Computed values

Within PET-MAD-S 1.6 (machine-learned potential), Nb6CN2 [P312] is found to have a B_0 of 217 GPa.